SiO$_{2}$(101) (α-cristobalite, 4.9 single silanols/nm²), band of the antisymmetric C-H stretch of CH2 bonded to C and O (the lower in wavenumber of 2 such; one mode per cell) at the reacting site after the step O-HfCl3* + glycol → O-HfCl2(OCH2CH2OH)* + HCl (earlier: HfCl4 binds at O-H and loses Cl as HCl), lateral cell size 1.6 nm² by DFT-PBEsol (remark: not checked against measurements; another conformer than in r2SCAN+rVV10; the product may have lower forms) => infrared intensity (per cell, field normal to the surface) 81 km/mol